## Ni₆In₂C (Fm-3m, No. 225), (111) slab, t_film = 17.3 Å
DFT-LDA results
remark: doubtful: it includes the strain energy of another functional's geometry
E_surf: 1.7 J/m²

## Mn2Fe5Co (P-6m2), (11-20) surface, 4.9 Å film
r²SCAN results
remark: doubtful
E_surf: 1.8 J/m²